First-principles data

At the HSE06 level, the complex formed by substitutional lithium on the magnesium site and substitutional lithium on the magnesium site (LiMg–LiMg) in magnesium oxide (No. 225) (net charge -1, spin state S = 1/2, defect symmetry ~C2v) (remark: HSE06, which gave the structure, may spread the hole too far) shows a N↑ − N↓ summed over all Li atoms of 0.00 electrons, a N↑ − N↓ summed over all Mg atoms of -0.01 electrons and a N↑ − N↓ summed over all O atoms of 1.02 electrons.